Calculated properties

Task: estimate the DFT (r2SCAN) result for MgPd₂Cd₂ intermetallic (space group I4/mmm).
Answer: phonon-limited resistivity at 300 K along the best direction in r2SCAN 7.34 μΩ cm, ratio of the highest to the lowest resistivity by direction in r2SCAN 1.12, phonon-limited resistivity at 77 K by Ziman's formula in r2SCAN 1.61 μΩ cm, rise of the phonon-limited resistivity with temperature at 300 K in r2SCAN 0.35 % per K, Drude lifetime of the electrons at 300 K 12.3 fs and plasma energy in r2SCAN 7.22 eV

Q: What does DFT (r2SCAN) give for ScTi₂N₃ (scandium titanium nitride) (space group I4/mmm)?
A: The phonon-limited resistivity at 300 K along the best direction in r2SCAN is 29.01 μΩ cm, the ratio of the highest to the lowest resistivity by direction in r2SCAN is 1.02, the phonon-limited resistivity at 77 K by Ziman's formula in r2SCAN is 2.77 μΩ cm, the rise of the phonon-limited resistivity with temperature at 300 K is 0.42 % per K, the Drude lifetime of the electrons at 300 K in r2SCAN is 5.0 fs and the plasma energy in r2SCAN is 5.77 eV.

Task: estimate the DFT (r2SCAN) result for PtBi2 (space group Fm-3m).
Answer: phonon-limited resistivity at 300 K along the best direction in r2SCAN 11.80 μΩ cm, ratio of the highest to the lowest resistivity by direction in r2SCAN 1, phonon-limited resistivity at 77 K by Ziman's formula in r2SCAN 2.62 μΩ cm, rise of the phonon-limited resistivity with temperature at 300 K in r2SCAN 0.341 % per K, Drude lifetime of the electrons at 300 K in r2SCAN 12.1 fs and plasma energy in r2SCAN 5.86 eV

Q: What does DFT (r2SCAN) give for Lu₃As₂Te (space group P-3m1)?
A: The phonon-limited resistivity at 300 K along the best direction in r2SCAN is 14.50 μΩ cm, the ratio of the highest to the lowest resistivity by direction in r2SCAN is 2.85, the phonon-limited resistivity at 77 K by Ziman's formula in r2SCAN is 3.33 μΩ cm, the rise of the phonon-limited resistivity with temperature at 300 K in r2SCAN is 0.353 % per K, the Drude lifetime of the electrons at 300 K in r2SCAN is 20.1 fs and the plasma energy in r2SCAN is 3.63 eV.

Q: What does DFT (r2SCAN) give for Pt₅PbSi (platinum lead silicide) (space group P4/mmm)?
A: The phonon-limited resistivity at 300 K along the best direction in r2SCAN is 18.28 μΩ cm.

Q: What does DFT (r2SCAN) give for LiNiCuSi (lithium nickel copper silicide) (space group F-43m)?
A: The phonon-limited resistivity at 300 K along the best direction in r2SCAN is 6.20 μΩ cm, the ratio of the highest to the lowest resistivity by direction in r2SCAN is 1, the phonon-limited resistivity at 77 K by Ziman's formula in r2SCAN is 0.84 μΩ cm, the rise of the phonon-limited resistivity with temperature at 300 K is 0.38 % per K, the Drude lifetime of the electrons at 300 K in r2SCAN is 13.7 fs and the plasma energy in r2SCAN is 7.60 eV.

Task: estimate the DFT (r2SCAN) result for Nb₂N (niobium nitride) (space group Pnnm).
Answer: phonon-limited resistivity at 300 K along the best direction in r2SCAN 17.10 μΩ cm, ratio of the highest to the lowest resistivity by direction in r2SCAN 1.61, phonon-limited resistivity at 77 K by Ziman's formula in r2SCAN 2.46 μΩ cm, rise of the phonon-limited resistivity with temperature at 300 K in r2SCAN 0.40 % per K, Drude lifetime of the electrons at 300 K in r2SCAN 8.2 fs and plasma energy in r2SCAN 5.23 eV

Task: estimate the DFT (r2SCAN) result for Rh₂BeGe (rhodium beryllium germanide) (space group Fm-3m).
Answer: phonon-limited resistivity at 300 K along the best direction in r2SCAN 14.20 μΩ cm, ratio of the highest to the lowest resistivity by direction in r2SCAN 1, phonon-limited resistivity at 77 K by Ziman's formula 2.31 μΩ cm, rise of the phonon-limited resistivity with temperature at 300 K in r2SCAN 0.367 % per K, Drude lifetime of the electrons at 300 K in r2SCAN 12.9 fs and plasma energy in r2SCAN 5.17 eV